Computed values

Y3AsS2 [Immm]
functional: SevenNet-l3i5 (machine-learned potential)
G_Hill: 39.63 GPa
VRH-averaged elastic modulus E: 103.7 GPa
ν (Hill average): 0.308
aggregate compressional wave velocity VP: 5.340 km s⁻¹
aggregate shear-wave velocity VS: 2.812 km s⁻¹
elastic Debye temperature θD: 332.0 K

Mg-Y-Pt-Al compound Mg3Y3Pt2Al [P-62m]
functional: PET-OMAD-S (machine-learned potential)
G_Hill: 24.71 GPa
VRH-averaged elastic modulus E: 66.63 GPa
C11: 102.8 GPa
C12: 49.08 GPa
C13: 67.91 GPa
C33: 83.16 GPa

Sr2Ca6Ir [Fm-3m]
functional: GGA-PBEsol
G_Hill: 8.64 GPa
VRH-averaged elastic modulus E: 22.16 GPa
C11: 23.22 GPa
C12: 13.77 GPa
C44: 12.95 GPa
ν (Hill average): 0.282

In4GaAs2Sb3 [I-4m2]
functional: GGA-PBEsol
G_Hill: 22.46 GPa
VRH-averaged elastic modulus E: 58.36 GPa
C11: 81.05 GPa
C12: 27.05 GPa
C13: 38.18 GPa
C33: 66.71 GPa